Simulation summary

When Ba<sub>2</sub>NaAgCu<sub>2</sub>O<sub>4</sub> (space group P-1, #2) is calculated with MACE-MPA-0 (machine-learned potential), the G<sub>VRH</sub> is 13.29 GPa, the isotropic Young's modulus in the Voigt–Reuss–Hill (VRH) scheme is 36.01 GPa, the maximum zone-centre vibrational frequency of the computational cell is 572.4 cm⁻¹, the isotropic Poisson ratio (VRH) is 0.355, the longitudinal wave velocity of the polycrystalline aggregate is 3.368 km/s and the S-wave velocity of the polycrystalline material is 1.596 km/s.

When the neutral point defect V<sub>Co</sub> in intermetallic CoFe (space group R-3m, #166) (in the iron-rich limit, using a cell of 32 atoms) is calculated with DFT (PBE), the formation energy E<sub>f</sub> is 1.92 eV.

We ran MACE-MPA-0 (machine-learned potential) on HfTiSi4 (space group F222) and found that its mean atomic volume is 15.2 Å^3/atom.

When the Heusler VMn<sub>2</sub>Al (110) surface (film 4.1 angstroms in thickness) is calculated with DFT-LDA (remark: doubtful), the magnetic moment is 0.73 μB per atom.

When the BAlP<sub>2</sub> (11-20) surface (space group R3m, #160) (film 7.0 angstroms in thickness) is calculated with DFT (PBEsol), the avg. NN distance r<sub>NN</sub> is 2.040 Å, the distance between the top and bottom atomic planes of the slab is 6.204 Å and the minimum distance between any two atoms is 1.933 Å.

When the (010) surface of SnSi5 (space group Imm2) (5.9 Å film, hydrogen-capped) is calculated with DFT (PBEsol), the ionization potential is 4.34 eV.

We ran DFT (PBE) on the intermetallic CoCuSn<sub>2</sub> (11-20) surface (space group P-3m1, #164) (film 8.0 angstroms in thickness) and found that its vacuum work function is 4.39 eV.

We ran rev-vdW-DF2 on Sc2Ge2S5 (space group P-3m1) and found that its mean atomic volume is 20.7 Å^3/atom.

When the (110) face of hafnium tantalum carbide HfTa<sub>2</sub>C<sub>3</sub> (space group I4/mmm, #139) (film 4.5 angstroms in thickness) is calculated with DFT (PBE), the DOS within ~0.2 eV of E<sub>F</sub> is 0.352 states/eV per atom.

We ran WC on the intermetallic CoIr<sub>2</sub> (0001) surface (space group P-3m1, #164) (film 6.4 angstroms in thickness) (remark: doubtful) and found that its magnetic moment is 0.77 μB per atom.

We ran rVV10 on Ir3Pt (space group P63/mmc) (remark: doubtful: it includes the strain energy of another functional's geometry) and found that its ΔE<sub>f</sub> is 0.25 eV per atom.

When the (0001) surface of hcp Ru (space group P63/mmc) (8.6 Å film) is calculated with r2SCAN meta-GGA, the DOS within ~0.2 eV of E<sub>F</sub> is 1.228 states/eV per atom.